We ran HSE06 + spin-orbit coupling on electrons as charge carriers in MgBeTe₂ (space group Pmn2₁) and found that its highest power factor over relaxation time (with a coefficient of at least 100 microvolt per K, 300 K) is 3.7 ×10¹⁰ W/(m K² s) and its highest power factor over relaxation time (with a coefficient of at least 100 microvolt per K, 600 K) is 20 ×10¹⁰ W/(m K² s). We ran DFT-r2SCAN on Zr₂N₂Se (space group P6₃/mmc) (600 K) and found that its cubic forces at classical thermal displacements percent of harmonic is 18, its four phonon percent of heat carrying phonons scattering is 9 and its tunnelling percent of conductivity is 2. When LaRh₃Si₂ (space group P6/mmm) is calculated with r2SCAN + spin-orbit coupling (remark: The undoped crystal's own electrons and holes change the coefficient by 10 μV/K or more up to 10²¹ per cm³ at 300 K, up to 10²¹ at 600 K and up to 10²¹ at 900 K, and the second set's often at heavier doping and lower temperature too. Those values, of which some even have their sign reversed, hang on the overlap, and on giving electrons and holes the same relaxation time), the undoped conductivity over relaxation time (300 K) is 460 ×10¹⁸ per Ω m s, the undoped conductivity over relaxation time (600 K) is 470 ×10¹⁸ per Ω m s and the undoped conductivity over relaxation time (900 K) is 470 ×10¹⁸ per Ω m s. We ran HSE06 + spin-orbit coupling on holes in Sr₂Ta₂O₇ (space group Cmcm) and found that its Seebeck coefficient at 300 K (doping 1e+18 per cm³) is 661 μV/K, its Seebeck coefficient at 300 K (doping 1e+19 per cm³) is 463 μV/K, its Seebeck coefficient at 300 K (doping 1e+20 per cm³) is 269 μV/K and its Seebeck coefficient at 300 K (doping 1e+21 per cm³) is 106 μV/K.